First-principles data

Crystal & Case & Functional & Remark & Kinetic energy of the reflected hydrogen atom [eV] & Final-to-initial energy ratio of scattered H [%] & θf (scattered H, from normal) [°] & Angle between the incoming and outgoing velocity vectors of the reflected hydrogen [°] \\
\hline
GaN(0001), with three Cl for every four top Ga atoms & one impact of a neutral 5 eV H atom, incident along the normal, aimed at a point 0.1 Å from the highest Ga atom, on a line that passes 1.78 Å from Cl 1.8 Å above the top and 1.85 Å from Cl 1.8 Å above the top, slab at 0 K & r²SCAN molecular dynamics & not checked against measurements; one trajectory, not a mean & 4.59 & 91.8 & 23 & 157 \\